Computed values

According to PBE, AgCu2Al (No. 65) has an E_form of -0.07 eV atom⁻¹.